Compound & Space group & Functional & Result \\
\hline
ordered Cd$_{0.2}$Zn$_{0.8}$S & #156 & r2SCAN+SOC & intrinsic Seebeck coefficient at 900 K -694 uV/K \\
Ti$_{2}$Mn$_{2}$RhIrAl$_{2}$ & #115 & r2SCAN & η$_{Q}$(Ti) 0.32 \\
Sr$_{3}$P$_{2}$S$_{8}$ & #167 & r2SCAN+rVV10 and r2SCAN & Fröhlich α (holes) 5.36; stabilisation energy of the hole polaron 139 meV \\
Y4Co3 & R-3m & r2SCAN+SOC & magnetocrystalline anisotropy energy per unit volume 0.0055 MJ/m³; magnetic anisotropy energy (MAE) 0.0018 meV per magnetic atom \\